DFT results

TiNb2Ir4Al in R-3m; GGA-PBEsol; D(E) averaged from about 0.2 eV below to about 0.2 eV above E_F 0.732 states/eV per atom